Simulation summary

We ran RPBE on molybdenum substituting for Cu at the (211) twin boundary in θ-CuAl2 (solute coverage 1.36 atoms/nm²) (remark: not checked against measurements; may include another fault beside the boundary) and found that its energy of segregation from the same kind of site in bulk CuAl2 to the most stable site (negative if bound) is -0.63 eV.